{"formula": "TlGaSeTe", "sg": "P-6m2, No. 187", "case": "-4.5% biaxial strain in (0001), no Poisson relaxation", "xc": "r²SCAN+D3(BJ)", "remark": "doubtful", "energy difference ΔE with respect to the unstrained lattice [meV/atom]": 32.06}
{"formula": "RbYIn2Br6", "sg": "R3", "case": "+1.6% biaxial strain in the (10-10) plane, other dimensions held", "xc": "SevenNet-l3i5 (machine-learned potential)", "energy difference ΔE with respect to the unstrained lattice [meV/atom]": 0.718, "mean in-plane stress (negative in compression) [GPa]": 0.133}
{"formula": "Ru2Ir9Co", "sg": "P4/mmm, No. 123", "case": "-1.2% biaxial strain parallel to (001)", "xc": "PET-OMat-S (machine-learned potential)", "energy difference ΔE with respect to the unstrained lattice [meV/atom]": 7.343, "mean in-plane stress (negative in compression) [GPa]": -7.150}
{"formula": "B2AsBi", "sg": "R3m, No. 160", "case": "uniaxial [11-20] strain of +2%", "xc": "PET-MAD-S 1.6+D3(BJ) (machine-learned potential)", "energy difference ΔE with respect to the unstrained lattice [meV/atom]": 4.060, "applied uniaxial stress (σ > 0 for tension) [GPa]": 3.860}
{"formula": "Ti3Co2Ni", "sg": "C2/c, No. 15", "case": "uniaxial [001] strain of -0.75%", "xc": "MACE-MPA-0 (machine-learned potential)", "energy difference ΔE with respect to the unstrained lattice [meV/atom]": 0.418, "applied uniaxial stress (σ > 0 for tension) [GPa]": -1.295}
{"formula": "Ni2In3", "sg": "P-3m1, No. 164", "case": "uniaxial [0001] strain of +2.4%", "xc": "SG4", "remark": "doubtful", "energy difference ΔE with respect to the unstrained lattice [meV/atom]": 5.323}
{"formula": "Te2Se", "sg": "P63mc, No. 186", "case": "uniaxial [0001] strain of +1.5%", "xc": "r²SCAN+rVV10", "energy difference ΔE with respect to the unstrained lattice [meV/atom]": 0.493, "applied uniaxial stress (σ > 0 for tension) [GPa]": 0.372}
{"formula": "Ge2BiSc3Te8", "sg": "Pm", "case": "+1.5% uniaxial strain along [010]", "xc": "rev-vdW-DF2", "energy difference ΔE with respect to the unstrained lattice [meV/atom]": 1.144, "applied uniaxial stress (σ > 0 for tension) [GPa]": 0.823}
{"formula": "Fe2B", "sg": "I4/mcm, No. 140", "case": "+2.4% biaxial strain in (001), no Poisson relaxation", "xc": "SevenNet-0 (machine-learned potential)", "energy difference ΔE with respect to the unstrained lattice [meV/atom]": 17.55, "mean in-plane stress (negative in compression) [GPa]": 12.30}
{"formula": "Sc2CF2", "sg": "R-3m", "case": "+0.75% shear strain between [11-20] and [0001]", "xc": "r²SCAN+D3(BJ)", "energy difference ΔE with respect to the unstrained lattice [meV/atom]": 0.025, "shear stress component [GPa]": 0.115}
{"formula": "SmIr3B", "sg": "Pm-3m, No. 221", "case": "-1.5% biaxial strain parallel to (001)", "xc": "PET-OMat-S (machine-learned potential)", "energy difference ΔE with respect to the unstrained lattice [meV/atom]": 9.483, "mean in-plane stress (negative in compression) [GPa]": -6.766}
{"formula": "Au2InBi2", "sg": "P21/m, No. 11", "case": "+1.6% biaxial strain in (100), no Poisson relaxation", "xc": "DFT (PBEsol)", "energy difference ΔE with respect to the unstrained lattice [meV/atom]": 6.510, "mean in-plane stress (negative in compression) [GPa]": 2.476}
{"formula": "Hf2Ge", "sg": "I4/mcm, No. 140", "case": "uniaxial [110] strain of +3%", "xc": "DFT (PBEsol)", "remark": "doubtful", "energy difference ΔE with respect to the unstrained lattice [meV/atom]": 10.76}
{"formula": "Si5Ge6C", "sg": "P3m1", "case": "+1.5% uniaxial strain along [0001], other dimensions held", "xc": "GFN1-xTB (tight binding)", "energy difference ΔE with respect to the unstrained lattice [meV/atom]": 2.381, "applied uniaxial stress (σ > 0 for tension) [GPa]": 2.316}
{"formula": "CrAu5", "sg": "Cmmm, No. 65", "case": "uniaxial [010] strain of -3.6%", "xc": "PET-OMat-S (machine-learned potential)", "energy difference ΔE with respect to the unstrained lattice [meV/atom]": 2.979, "applied uniaxial stress (σ > 0 for tension) [GPa]": -1.362}
{"formula": "Rb2SiH6", "sg": "Fm-3m, No. 225", "case": "-3% biaxial strain parallel to (111)", "xc": "PET-OMAD-S (machine-learned potential)", "energy difference ΔE with respect to the unstrained lattice [meV/atom]": 3.041, "mean in-plane stress (negative in compression) [GPa]": -1.193}